DFT results

r2SCAN run on cubic Y11Ni60C6 in Im-3m, cubic finished: ρ_calc = 8.00 g/cc, energy relative to the most stable decomposition products = 19 meV per atom, cohesion energy = 5.04 eV/atom, DOS at the Fermi level = 0.65 per eV per atom
r2SCAN run on rhombohedral Ni3CuAlSi3 in R3, rhombohedral finished: K0 = 178 GPa
a learned potential, on slabs that it relaxed and DFT didn't run on La3O4(NO3) in Cmmm finished: weighted surface energy ⟨γ⟩ from the Wulff construction (slabs optimised with an ML potential, not with DFT) = 0.47 J m⁻², Wulff area fraction of the main facet family from slabs relaxed with a machine-learning potential but not with DFT = 68 %, equilibrium morphology flatness from MLFF-optimised slabs without DFT re-optimisation = 1.23, elongation of the Wulff polyhedron based on surface slabs relaxed by a machine-learned force field instead of DFT = 1.43, Wulff particle sphericity Ψ (surface slabs relaxed by a machine-learning force field, not DFT) = 0.82
SCAN run on ThCr2Si2-type BaRu2As2 in I4/mmm finished: ρ_calc = 7.66 g/cc, DOS at the Fermi level = 0.33 per eV per atom